{"compound": "Σ9 (221)[1-10] symmetric tilt grain boundary in CsCl-type RuAl", "method": "DFT-r2SCAN", "shortest Al-Al distance [Å]": 2.75, "shortest Al-Ru distance [Å]": 2.34, "shortest Ru-Ru distance [Å]": 2.53}
{"compound": "Σ99 (771)[1-10] symmetric tilt grain boundary in fcc Al", "method": "DFT-r2SCAN", "shortest Al-Al distance [Å]": 2.59}
{"compound": "Σ15 (5-12)[11-2] symmetric tilt grain boundary in L12 Al3Sc", "method": "DFT-r2SCAN", "shortest Al-Al distance [Å]": 2.44, "shortest Al-Sc distance [Å]": 2.73, "shortest Sc-Sc distance [Å]": 2.93}
{"compound": "Σ33 (714)[11-2] symmetric tilt grain boundary in CsCl-type NiAl", "method": "DFT-r2SCAN", "shortest Al-Al distance [Å]": 2.52, "shortest Al-Ni distance [Å]": 2.29, "shortest Ni-Ni distance [Å]": 2.33}
{"compound": "the Σ31 (7-32)[11-2] symmetric tilt grain boundary in CsCl-type IrAl", "method": "DFT-r2SCAN", "shortest Al-Al distance [Å]": 2.49, "shortest Al-Ir distance [Å]": 2.41, "shortest Ir-Ir distance [Å]": 2.50}